Calculated properties

Within r2SCAN meta-GGA, beta-beryllium oxide is found to have a lattice constant a of 4.612 Å and a lattice constant c of 2.686 Å. Measurements on BeO (P42/mnm) find a = 4.75, c = 2.74 Å (β).